DFT results

With r2SCAN meta-GGA, we obtain for cubic MoRe2Ta [Fm-3m, cubic] a spectral bandwidth of optical hyperbolicity of 0.00 eV, a chroma C* of 8, a lightness in CIE L*a*b* colour space of 76, an a* (redness/greenness) of 5, a yellowness (b*) of -6 and a plasma energy (minimum over polarisation directions) of 5.79 eV.
With r2SCAN meta-GGA, we obtain for Sr3LaGe4O12 [Im-3m] a crystal density of 6.39 g/cc, an energy relative to competing phases of 110 meV atom⁻¹, an energy of cohesion of 5.43 eV/atom and a total DOS at the Fermi energy of 0.04 per eV per atom.
Calculations on trigonal F12S2Si [P-3, trigonal] with r2SCAN+rVV10 yield a net magnetic moment μ of 0.00 Bohr magnetons per atom.
Calculations on orthorhombic BNTa2 [Cmcm, orthorhombic] with r2SCAN, with independent particles yield a film extinction coefficient at 193 nm of 1.92, a real part of the film's complex refractive index at 193 nm of 2.31 and a layer thickness d (OD = 3, λ = 193 nm) of 54 nm.
With r2SCAN+rVV10, we obtain for monoclinic As3GeIrOs [Pm, monoclinic] a net magnetic moment μ of 0.00 Bohr magnetons per atom.
Calculations on monoclinic Ga4Te11Zn9 [Pm, monoclinic] with r2SCAN+rVV10 yield an average volume per atom of 28.1 Å³/atom.
With r2SCAN+rVV10, we obtain for trigonal Br3Hf2IMg2Te4 [P-3m1, trigonal] an average volume per atom of 30.3 Å³/atom.
With r2SCAN meta-GGA, we obtain for tetragonal BeLi2O4Si [I-4, tetragonal] a K0 of 118 GPa.
Calculations on monoclinic BrClCsInO3Te [P21/c, monoclinic] with r2SCAN meta-GGA yield a net magnetic moment μ of 0.00 Bohr magnetons per atom.
Calculations on MgIn [I41/a] with r2SCAN meta-GGA yield a K0 of 45 GPa.
Calculations on orthorhombic BePt6RhSiTi [Cmmm, orthorhombic] with r2SCAN meta-GGA yield a formation energy from the elements of -0.76 eV/atom.
With r2SCAN meta-GGA, we obtain for hexagonal CTa(20-21) surface [P63/mmc, hexagonal] a surface energy σ of 2.48 J m-2. As measured, CTa (phase not stated) has a mean surface energy of 1.29 J/m² (1373 K).